Computed values

rev-vdW-DF2 predicts that subsurface interstitial C under the ferromagnetic Ni(111) surface (2.1 C atoms/nm², most stable site 2.15 to 4.3 Å deep) has a Δz of C from the topmost clean-surface atoms (positive outward) of -2.96 Å, a shortest C–Ni distance of 1.84 Å, a QTAIM charge of C of -0.69 e and a change in the slab's magnetic moment of -2.8 μ_B.
rev-vdW-DF2 gives atomic C on the stepped Rh(211) surface (1.4 C atoms/nm², most stable site) a Δz of C from the topmost clean-surface atoms (positive outward) of -0.49 Å, a shortest C–Rh distance of 1.96 Å and a QTAIM charge of C of -0.48 e.